Computed values

| Formula | System | Theory | Theoretical band-gap energy [eV] | experiment |
|---|---|---|---|---|
| 2H-Si0.5Ge0.5 | (11-20)-oriented surface, 3.9 Å film, hydrogen-capped | HSE06@PBE | 3.7 | Si0.5Ge0.5 (alloy, amorphous): optical gap = 1.43 eV (film, hydrogenated a-Si,Ge:H, about 50 at.% Ge, magnetron sputtered, Tauc plot) |